With DFT (r2SCAN), we obtain for BaO5SnZr (No. 44) a net magnetization of 0.00 μB per atom.

Calculations on PSr4Ta (No. 164) with DFT (r2SCAN) (remark: the magnetic order is undecided) yield a net magnetization of 0.11 μB per atom.

With DFT (r2SCAN), we obtain for Hf2N4V (No. 62) (remark: the magnetic order is undecided) a net magnetization of 0.13 μB per atom.

Calculations on BCo2Fe2 (No. 51) with DFT (r2SCAN) yield a net magnetization of 1.72 μB per atom.

With r2SCAN+U, we obtain for MgNiO4Zr (No. 51) a net magnetization of 0.00 μB per atom.

Calculations on V2W2Cl9 (P1) with DFT (r2SCAN) yield a net magnetization of 0.00 μB per atom.

With DFT (r2SCAN), we obtain for NiSbSi (No. 14) a net magnetization of 0.00 μB per atom.

With r2SCAN+rVV10, we obtain for Ga2SiTe5 (No. 5) a net magnetization of 0.00 μB per atom.

Calculations on Bi2CoTe5 (No. 1) with r2SCAN+rVV10 yield a net magnetization of 0.00 μB per atom.

With DFT (r2SCAN), we obtain for AuBS2 (No. 9) a net magnetization of 0.00 μB per atom.

With r2SCAN+U, we obtain for Cu6LaO24Ta4Tc4 (No. 195) a net magnetization of 0.00 μB per atom.

With DFT (r2SCAN), we obtain for AgO5TiV (No. 19) a net magnetization of 0.00 μB per atom.